Task: estimate the HSE06 result for In on Si's site next to interstitial C in diamond cubic Si (space group Fd-3m) (charge 0, spin 1/2, about Cs symmetry, nucleus: In with 5 Si at 2.54 to 3.02 Å, part of the defect, 3.92 Å from the atom with the most spin) (remark: sensitive to the k-mesh).
Answer: integrated spin magnetization in the atom's Voronoi volume 0.000 electrons, N_p↑ − N_p↓ in the atom's PAW sphere -0.001 electrons and N_d↑ − N_d↓ in the atom's PAW sphere 0.001 electrons